r²SCAN+DMFT at 600 K with no U on the anions run on NiVO3 (#2), double counting: following, bands: r2scan, kelvin: 600, wavelength: 633 (remark: as a metal, which may be false) finished: gap of the paramagnet in DMFT's optics = 0.0 eV, reflectance at 633 nm by DMFT = 20 %
r²SCAN+DMFT at 600 K with no U on the anions run on Nb2V4O9 (#158), double counting: following, bands: r2scan, kelvin: 600, wavelength: 633 finished: gap of the paramagnet in DMFT's optics = 1.4 eV
r²SCAN+DMFT at 600 K with no U on the anions run on BiCrMoO6 (#33), double counting: following, bands: r2scan, kelvin: 600, wavelength: 633 finished: gap of the paramagnet in DMFT's optics = 1.5 eV, reflectance at 633 nm by DMFT = 28 %, absorption coefficient at 633 nm by DMFT = 10.8 per μm, photon energy at which an insulator's absorption reaches 5 per μm by DMFT = 1.7 eV, solar absorptance of an insulator's 200 nm film by DMFT = 51 %
r²SCAN+DMFT at 600 K with no U on the anions run on Cr12O17S (C2), double counting: following, bands: r2scan, kelvin: 600, wavelength: 633 finished: gap of the paramagnet in DMFT's optics = 1.6 eV, reflectance at 633 nm by DMFT = 27 %, absorption coefficient at 633 nm by DMFT = 7.3 per μm, photon energy at which an insulator's absorption reaches 5 per μm by DMFT = 1.8 eV, solar absorptance of an insulator's 200 nm film by DMFT = 46 %
PBEsol+DMFT at 600 K with no U on the anions run on iron(III) oxide (#12), double counting: following, bands: pbesol, kelvin: 600, wavelength: 633 finished: gap of the paramagnet in DMFT's optics = 2.7 eV, reflectance at 633 nm by DMFT = 11 %, absorption coefficient at 633 nm by DMFT = 0.0 per μm, photon energy at which an insulator's absorption reaches 5 per μm by DMFT = 3.0 eV, solar absorptance of a 200 nm film by DMFT = 8 % [experiment: Fe2O3 (α): band gap 2.2 eV (n-type)]
PBEsol+DMFT at 600 K with no U on the anions run on TlFeO2 (#160), double counting: following, bands: pbesol, kelvin: 600, wavelength: 633 (remark: as a metal, which may be false) finished: gap of the paramagnet in DMFT's optics = 0.0 eV, reflectance at 633 nm by DMFT = 32 %, absorption coefficient at 633 nm by DMFT = 32.6 per μm, weight of the conductivity under 0.5 eV by DMFT, as a share of the bands' = 29 %, solar absorptance of a metal's flat surface by DMFT = 64 %, daylight transmittance of a metal's 10 nm film by DMFT = 56 %